Calculated properties

compound; symmetry; system; theory; result; experimental value
Sc2LaF3At6; Cm; -; rVV10; energy of formation -2.1 eV per atom; -
BaCaAg2Sn2; Imm2; -1.5% biaxial strain in the (100) plane; DFT-r2SCAN; lowest optical phonon at the zone centre (negative if imaginary) 50.48 cm⁻¹; -
TaSe2; P-6m2; -2% (0001) biaxial strain; r2SCAN+D3(BJ); "lattice constant a 3.379 Å; lattice constant c 25.84 Å; density 8.810 g/cm³; mean distance to the nearest neighbour 2.575 Å; shortest distance from Se to its first shell of neighbours 2.573 Å; longest distance from Se to its first shell of neighbours 2.577 Å"; unstrained TaSe2 (4Ha, P-6m2): a = 3.436 Å, density = 8.665 g/cm³
TiGeP2O; Cc; -; DFT-r2SCAN; lowest optical phonon at the zone centre (negative if imaginary) 79.83 cm⁻¹; -